First-principles data

Task: estimate the PBE result for SnGe5Se2Te4 (Cm).
Answer: formation energy -0.16 eV per atom